First-principles data

When Hf3GeO8 (space group Pmm2) (at 12 GPa) is calculated with DFT-PBE (remark: doubtful), the m_h* (harmonic average over directions) is 1.554 m_e.
We ran DFT (LDA) on Au2Ti (space group I4/mmm) and found that its D(E) averaged from about 0.2 eV below to about 0.2 eV above E_F is 0.712 states/eV per atom, its avg. Fermi velocity v_F is 1.614 10⁵ m/s and its maximum site-projected spin moment is 0.000 Bohr magnetons.